First-principles data

r2SCAN+rVV10 shifted to the HSE06 gap run on IrTl3F7 (space group Cm, No. 8) finished: static refractive index n(0) = 1.91, high-frequency dielectric constant = 3.66, index of refraction n for 589 nm light = 2.02, Δn(λ → ∞) = 0.139, birefringence (λ = 589 nm) = 0.537, E_onset (direct absorption, α = 1/μm) = 1.62 eV
r²SCAN run on AlTa4S8 (space group F-43m) finished: average QTAIM charge of Al = 2.33 e, average QTAIM charge of Ta = 1.73 e, average QTAIM charge of S = -1.16 e
r²SCAN run on Ir3Co (space group Pmm2, No. 25) finished: Co spin moment magnitude (with SOC) = 2.15 Bohr magnetons, total spin magnetic moment with spin-orbit coupling = 2.97 μB per formula unit
r²SCAN run on Ag2Nb4O7(SeO3)4 (space group P-1) finished: E_hull = 0.0 meV atom⁻¹, cohesive energy per atom = 5.06 eV atom⁻¹, ρ = 4.77 g/cc